Simulation summary

We ran PBEsol on PbCu₂O₃ (space group Cmmm, No. 65) (on the lattice of CaCu2O3) and found that its electronic density of states near the Fermi level (within about 0.2 eV) is 0.374 states/eV per atom. When Zr2SiC (space group P63/mmc) (on the lattice of Zr2GaC) is calculated with PBEsol, the electronic density of states near the Fermi level (within about 0.2 eV) is 0.344 states/eV per atom.